Simulation summary

compound & space group & functional & result \\
\hline
CaMn2AsP & P21/m & r2SCAN+rVV10 & formation energy from the elements -0.94 eV per atom \\
SrInCl$_{3}$ & Cmc2$_{1}$ & an independent-particle absorption spectrum (r2SCAN+rVV10, shifted to HSE06's gap) & refractive-index anisotropy at 589 nm 0.019; index of refraction at 589 nm 1.94; calculated absorption onset relative to the band gap 0.38 eV \\